compound; case; theory; remark; log10(equilibrium coverage) of the molecularly adsorbed species at 250 °C, as a fraction of sites and with reactions neglected
amorphous SiO₂ surface bearing 4.1 OH groups per nm²; "AlCl3 adsorbed on a full inhibitor layer of (dimethylamino)trimethylsilane (bound by SiMe3(NMe2) + H* → SiC3H9* + C2H7N; 2.8 per nm²), 1.45 nm² cell, gas at 10 Pa"; transition-state theory on r2SCAN+rVV10; "not checked against measurements; one patch of a glass that a learned potential made; the slab has a lower form; with estimated vibrations"; -5.4